Computed values

compound & symmetry & system & functional & remark & result \\
\hline
Ti4Ru & I4/m & - & r2SCAN & - & average volume per atom 16 Å³/atom \\
rhombohedral SnSbSe3 & R-3 & - & SevenNet-0+D3(BJ) (machine-learned potential) & doubtful: it relaxed to a cell whose proportions differ from the given one's by over 8% & average volume per atom 26 Å³/atom \\
monoclinic Bi2AsSe2 & C2/m & - & SevenNet-l3i5 (machine-learned potential) & - & θ_D from elastic constants 115.8 K \\
monoclinic MgCu2GeTe3Se & Cm & - & HSE06 & - & enthalpy of formation -0.5 eV/atom \\
hexagonal calcium zinc germanide (CaZnGe) & P6_3/mmc & - & r2SCAN & - & average DOS within approximately ±0.2 eV of the Fermi level 0.189 states/eV per atom \\
tetragonal Nb-Ag compound NbAg4 & I4/m & fixed NbPd4 cell & HSE06 & without LO-TO splitting & highest Γ-point phonon frequency 236 cm⁻¹ \\
CrFeIr2 & I-4m2 & - & PET-OMat-S (machine-learned potential) & - & G_Hill 173.9 GPa; VRH Young's modulus 421.3 GPa; single-crystal elastic constant C11 413.5 GPa; single-crystal elastic constant C12 196.5 GPa; single-crystal elastic constant C13 152.3 GPa; single-crystal elastic constant C33 371.8 GPa \\
monoclinic Pb3Zn2SeSTe3 & Cm & - & optB88-vdW & doubtful: it includes the strain energy of another functional's geometry & enthalpy of formation -0.4 eV/atom \\
β-Y2Si2O7 & C2/m & - & DSH & - & calculated E_g^dir 8.550 eV \\
W3NbC4 & Amm2 & - & r2SCAN & - & average DOS within approximately ±0.2 eV of the Fermi level 0.380 states/eV per atom \\
Zn5SeTe4 & R-3m & - & PBEsol & - & enthalpy of formation -0.2 eV/atom \\
CaAlIn5 & P4/mmm & - & HSE06 & doubtful: it includes the strain energy of another functional's geometry & enthalpy of formation -0.2 eV/atom \\
WNbMo3 & R3m & - & rev-vdW-DF2 & - & average DOS within approximately ±0.2 eV of the Fermi level 0.449 states/eV per atom \\
orthorhombic Cu-Ni-Al compound CuNi3Al4 & Cmmm & - & r2SCAN & - & average DOS within approximately ±0.2 eV of the Fermi level 0.307 states/eV per atom \\
CsRb3K2As2 & P3m1 & at 1 GPa & BEEF-vdW & - & calculated E_g 0.0 eV \\
In4As2NP & Cm & - & PET-MAD-S 1.6 (machine-learned potential) & - & longitudinal wave velocity of the polycrystalline aggregate 4.416 km/s; S-wave velocity of the polycrystalline material 2.326 km/s; θ_D from elastic constants 268.2 K \\
tetragonal Ba2MnZn2As2O2 & I4/mmm & +0.5% biaxial strain parallel to (001) & PET-OMat-S (machine-learned potential) & - & strain energy E_s 0.435 meV per atom; average in-plane stress (σ_xx + σ_yy)/2 (tensile > 0) 0.685 GPa \\
trigonal Al3N2P & P3m1 & +3% shear deformation between [0001] and [11-20] & SevenNet-0 (machine-learned potential) & without LO-TO splitting & highest Γ-point phonon frequency 718 cm⁻¹ \\
tetragonal niobium chromium nitride (NbCrN) & P4/nmm & - & SOGGA & - & calculated E_g 0.0 eV \\
tetragonal Ga4CO4 & I-4 & uniaxial [110] strain of +0.5% & PBEsol & - & ε_s 8 \\
Ba2AlIn3O8 & P3 & - & PBEsol+D3(BJ) & - & directionally averaged hole effective mass (harmonic mean) 0.814 mₑ \\
Ti2Ag5Au & Cmmm & - & r2SCAN & - & ρ 10.15 g/cm^3; mean NN distance 2.876 Å; lattice constant a 5.766 Å; b-axis lattice constant 8.163 Å; length of lattice vector c 5.786 Å; mean Au–neighbor distance (12 nearest neighbors) 2.891 Å \\
Pb3GeO & Imma & - & HSEsol+SOC & doubtful & average DOS within approximately ±0.2 eV of the Fermi level 0.186 states/eV per atom \\
monoclinic titanium tin telluride (TiSnTe6) & Pm & - & rVV10 & - & average DOS within approximately ±0.2 eV of the Fermi level 0.531 states/eV per atom \\
SrAuSn2Si & I4mm & - & PBEsol & - & bulk modulus B_0 69 GPa \\
hexagonal strontium platinum arsenide (SrPtAs) & P6_3/mmc & - & HSE06 & - & average DOS within approximately ±0.2 eV of the Fermi level 0.550 states/eV per atom \\
tetragonal BaSrCu2S2F2 & P4mm & +3.6% shear deformation between [110] and [001] & DD-r2SCANH & - & calculated E_g 3.5 eV \\
LaYO3 & P-3m1 & at 7.5 GPa & r2SCAN & - & calculated E_g 4.4 eV \\
tetragonal Ta-Ir compound Ta2Ir & I4/mmm & - & PET-MAD-S 1.6 (machine-learned potential) & - & average volume per atom 17 Å³/atom \\
rhombohedral Zr-Ti-Fe-Al compound ZrTiFeAl3 & R3m & - & PBEsol & without LO-TO splitting & highest Γ-point phonon frequency 507 cm⁻¹ \\
tetragonal AgGaSe2 (silver gallium diselenide) & P-4m2 & uniaxial [110] strain of +1.6% & LAK & - & strain energy E_s 0.422 meV per atom; uniaxial stress (+ tensile, − compressive) 0.327 GPa \\
Ag2InAlS2Se2 & C2 & - & PBEsol & without LO-TO splitting & highest Γ-point phonon frequency 415 cm⁻¹ \\